Computed values

GGA-PBEsol predicts that tetragonal HgPdRbCsI6 (I-4m2) (remark: doubtful: it includes the strain energy of another functional's geometry) has a mixing enthalpy with respect to I4/mmm Cs2PdHgI6 and I4/mmm Rb2PdHgI6 of -0.224 meV atom⁻¹.